α-cristobalite SiO2(101) with 4.9 single silanols per nm², C atom (in C4H11OSi; bonded to 3 H and Si; one of 2 alike) of the adsorbed product of the step O-H* + SiMe3(OEt) → O-SiMe2(OEt)* + CH4, coverage 0.61 per nm²
functional: r²SCAN on r²SCAN+rVV10 geometries
remark: the product may have lower forms
Bader charge of C (ground state): -0.81 e
Bader charge of C (with the core hole, counting its charge): -1.42 e
adsorbate's gain of Bader electrons with the core hole (which overstates the charge transfer): 0.07
range of the initial-state C 1s shifts over the like atoms (highest less lowest): 0.22 eV